Calculated properties

Compound, Space group, Case, Method, Theoretical band gap [eV]
monoclinic ordered SnS0.5Se1.5, Cm, "Cm ordered phase, 50% dissimilar pairs", r2SCAN0, 3.3
tetragonal TaNi5Al4, P4/mmm, -, r2SCAN meta-GGA, 0.0